{"compound": "anti-CdI2-type dititanium monoxide", "method": "MACE-MPA-0 (machine-learned potential)", "heat of formation [eV/atom]": -1.9}
{"compound": "intermetallic Fe2PtNi3", "space_group": "P4/mmm", "system": "(110) facet, 7.3-Å-thick slab", "method": "WC", "net magnetic moment μ [μ_B/atom]": 1.3}
{"compound": "intermetallic Ru3Ga4", "space_group": "P-1", "system": "-0.5% biaxial strain in the (100) plane", "method": "DFT-r2SCAN", "electronic density of states near the Fermi level (within about 0.4 eV) [states/eV per atom]": 0.670}
{"compound": "3R-tungsten disulphide", "system": "sheet, 3 layers thick", "method": "DFT (LDA)", "remark": "doubtful", "EA [eV]": 4.2}
{"compound": "intermetallic W2Mo5", "system": "(001) film, roughly 10 Å in thickness, a {411} face of the cubic parent, outermost molybdenum substituted with ruthenium", "method": "DFT-r2SCAN", "electronic density of states near the Fermi level (within about 0.2 eV) [states/eV per atom]": 0.848}
{"compound": "sinoite (disilicon dinitride oxide)", "system": "(010) facet, 8.3-Å-thick slab", "method": "DFT-HSE06", "EA [eV]": 3.0}
{"compound": "BaSr2CdFe2O6", "space_group": "Cm", "method": "SevenNet-l3i5 (machine-learned potential)", "polycrystalline transverse sound velocity [km s⁻¹]": 2.733, "Θ_D (elastic) [K]": 363.2}
{"compound": "AgLiCl2 (silver lithium chloride)", "space_group": "R-3m", "system": "(10-10) facet, 7.5-Å-thick slab", "method": "DFT-PBEsol", "EA [eV]": 4.1}
{"compound": "intermetallic ZnAl", "space_group": "R-3m", "system": "(11-20) facet, 7.2-Å-thick slab", "method": "WC", "remark": "doubtful: it includes the strain energy of another functional's geometry", "surface energy σ [J/m^2]": 1.1}
{"compound": "AlB2-type ZrB2", "space_group": "P6/mmm", "system": "O substituting for B, 1 in 16", "method": "optB88-vdW", "electronic density of states near the Fermi level (within about 0.4 eV) [states/eV per atom]": 0.176}
{"compound": "intermetallic SnIn", "space_group": "C2/m", "method": "DFT-PBEsol", "atomic volume [A^3/atom]": 26}
{"compound": "K2Pb2Si2O7", "space_group": "P-3", "method": "MACE-MPA-0 (machine-learned potential)", "elastic tensor component C44 [GPa]": 12.96, "isotropic Poisson ratio (VRH)": 0.280, "polycrystalline longitudinal sound velocity [km s⁻¹]": 3.790, "polycrystalline transverse sound velocity [km s⁻¹]": 2.095, "Θ_D (elastic) [K]": 268.0}